Simulation summary

| formula | case | theory | remark | onset of the O K-edge absorption (where the cross-section reaches 0.25 Mb, with 1 eV broadening, calibrated to ZnO's measured peak, mean over the 6 sites where it's bonded to 1 In and 2 Zn) [eV] | centroid of the O K-edge absorption (over 528 to 548 eV, with 1 eV broadening, calibrated to ZnO's measured peak, mean over 16 sites) [eV] | centroid of the O K-edge absorption (over 528 to 548 eV, with 1 eV broadening, calibrated to ZnO's measured peak, lowest of 16 sites) [eV] | centroid of the O K-edge absorption (over 528 to 548 eV, with 1 eV broadening, calibrated to ZnO's measured peak, highest of 16 sites) [eV] | scatter (1σ) of the centroid of the O K-edge absorption (over 16 sites) [eV] | centroid of the O K-edge absorption (over 528 to 548 eV, with 1 eV broadening, calibrated to ZnO's measured peak, mean over the 3 sites where it's bonded to 2 In) [eV] |
|---|---|---|---|---|---|---|---|---|---|
| low-density amorphous structure of InGaZnO4 at 4.75 grams per cubic centimetre | hydroxyl's O at interstitial H (charge +1) | r2SCAN with a full core hole | such values missed their lab check; a learned potential made the glass; some sites include a lasting rearrangement of the glass | 533.39 | 539.15 | 538.65 | 539.60 | 0.31 | 539.04 |